Computed values

monoclinic ordered InSn0.5Ge0.5Te2 (space group P2/m) by LDA -> V/N 28.2 Å^3/atom
hexagonal ScAlCO (space group P63mc), -1.6% uniaxial strain along [1-100] by r²SCAN -> average Poisson strain 0.318 %
V2B3 (space group Cmcm) by PBEsol (remark: without LO-TO splitting) -> highest phonon wavenumber at q = 0 (without LO–TO splitting) 943 cm⁻¹
rhombohedral Sc2PC (space group R-3m), on the lattice of Sc2PO by LDA -> density of electronic states g(E) within roughly 0.2 eV on either side of the Fermi level 0.546 states/eV per atom, Fermi-surface average of vF 4.880 10⁵ m/s